free-standing (101) slab of tetragonal (P42/nmc) Hf<sub>0.5</sub>Zr<sub>0.5</sub>O<sub>2</sub> with 3 cation layers, orientation referred to a 3.6 × 3.6 × 5.2 Å cell, alternate Hf and Zr planes, in-plane dimensions relaxed with areas kept as cut, clean slab
functional: HSE06 on r²SCAN+rVV10 geometries
remark: this method missed its lab check; the k-mesh can miss a band edge
ionisation energy (from the bulk band edge, face with the higher vacuum level): 8.26 eV
ionisation energy (from the bulk band edge, face with the lower vacuum level): 8.23 eV